- AuCuGa₂La in P4/nmm, no. 129, (110) surface plane, 6.5 Å thick film: SevenNet-l3i5 (machine-learned potential) surface energy 0.83 J/m2
- Fe₂RhTi in F4̄3m, no. 216, (110) surface plane, 8.3 Å thick film: PBEsol (remark: doubtful) surface energy 2.49 J/m2
- beta-Cr2N in P-31m, (10-10) surface, 4.1 Å film: LDA (remark: doubtful: it includes the strain energy of another functional's geometry) surface energy 3.22 J/m2
- Nb₈TaTi₂ in C2/m, no. 12, (110) surface plane, 8.6 Å thick film: BEEF-vdW (remark: doubtful: it includes the strain energy of another functional's geometry) surface energy 2.41 J/m2
- ilmenite nickel titanium oxide in R3̄, no. 148, (112̄0) surface plane, 7.5 Å thick film: r2SCAN (remark: not the ground state) surface energy 1.58 J/m2
- HfPo in P6₃/mmc, no. 194, (112̄0) surface plane, 3.7 Å thick film: HSE06 (remark: doubtful: it includes the strain energy of another functional's geometry) surface energy 0.66 J/m2
- Cu₂P in Fm3̄m, no. 225, (111) surface plane, 9.4 Å thick film: BLYP (remark: doubtful: it includes the strain energy of another functional's geometry) surface energy 0.46 J/m2
- Cd₂S₂TeZn in Imm2, no. 44, (100) surface plane, 4.1 Å thick film: PBEsol surface energy 0.29 J/m2
- ordered In₀.₅Al₁.₅NP in P3m1, no. 156, (112̄0) surface plane, 8.8 Å thick film: r2SCAN surface energy 0.05 J/m2
- orthorhombic-I zirconium oxide, (010) surface plane, 10.0 Å thick film: HISS (remark: doubtful: it includes the strain energy of another functional's geometry) surface energy 1.96 J/m2; vs experiment: ZrO2 (amorphous): mean surface energy 0.7 J/m² (surface enthalpy, derived from experimental data)
- Al₂Co₂Cu₃ in R3m, no. 160, (112̄0) surface plane, 3.9 Å thick film: r2SCAN surface energy 1.66 J/m2
- Sc₂S₃ (scandium sesquisulfide) in Fddd, no. 70, (010) surface plane, 10.3 Å thick film: vdW-DF3-opt1 (remark: doubtful: it includes the strain energy of another functional's geometry) surface energy 0.68 J/m2
- Br₂CdCl₂Rb₂ in I4/mmm, no. 139, (001) surface plane, 8.4 Å thick film: r2SCAN+D4 surface energy 0.12 J/m2
- pseudobrookite-type O₅Sc₂Ti, (001) surface plane, 10.0 Å thick film: SevenNet-0 (machine-learned potential) surface energy 0.82 J/m2
- I₂O₄Pb₃Te in Amm2, no. 38, (010) surface plane, 11.4 Å thick film: LDA (remark: doubtful: it includes the strain energy of another functional's geometry) surface energy 0.61 J/m2
- Pu₂O₂S (plutonium(III) oxysulfide) in P3̄m1, no. 164, (112̄0) surface plane, 7.6 Å thick film: PBEsol surface energy 1.13 J/m2